Simulation summary

HSE06 predicts that a C dangling bond (backed by three C, a C on a Si site of the top layer) with added Cl near the interface of SiO2 on the polar faces of 4H-SiC (model 4) (distance from interface 1 1.1 Å, within 4H-SiC, (0001) Si-face in contact with SiO2) (remark: one site in one model; shallow levels aren't counted; a lower structure may be missing) has a stable net charge throughout the forbidden gap of the 4H polytype of SiC of 0.00 e.